a-Ga₀.₅Y₀.₅O₁.₂₉N₀.₁₄/GaN gate stack
functional: r2SCAN with hybrid band edges
remark: a learned potential made the glass; this method failed a lab check: barrier for electrons
electron barrier: 0.963 eV